First-principles data

Formula; Symmetry; System; Functional; Computed VBM–CBM gap [eV]
MoBr6; P-31m; at 1.5 GPa; HSE06+D3(BJ); 0.56
InGa2AlAs4; Pmm2; biaxial ε_∥ = -1.6%, (001) plane; r2SCANh; 1.43
Sc6Al2CO; Fm-3m; -; SCAN; 0.00
Ti4NiZn; P4/mmm; -; DFT-r2SCAN; 0.00